First-principles data

| formula | theory | remark | result |
|---|---|---|---|
| amorphous In31Zn27Sn26Al16 oxide | r2SCAN+rVV10 | a learned potential made the glass | mass per unit volume 6.021 g/cc; Young modulus 114 GPa; average cation CN 5.19; mean bond distance 2.045 Å; formation energy -1.95 eV atom⁻¹ |
| amorphous Zr72Cu12Si16 (at.%) | DFT-r2SCAN | a learned potential made the glass | mass per unit volume 6.358 g/cc; average coordination number Z 12.1; mean bond distance 3.073 Å; formation energy -0.251 eV atom⁻¹ |
| amorphous SnO2–ZnO–HfO2–Ga2O3 (59.8 mol% SnO2, 22.7 mol% ZnO, 14.4 mol% HfO2, 3.1 mol% Ga2O3) | r2SCAN+rVV10 | a learned potential made the glass | mass per unit volume 6.834 g/cc; Young modulus 130 GPa; average cation CN 5.54; mean bond distance 2.053 Å; formation energy -2.03 eV atom⁻¹ |
| amorphous Ga30Ge25Te12Se33 (at.%) | r2SCAN+rVV10 | a learned potential made the glass | mass per unit volume 5.066 g/cc; Young modulus 45.2 GPa; average coordination number Z 3.38; mean bond distance 2.512 Å; formation energy -0.291 eV atom⁻¹ |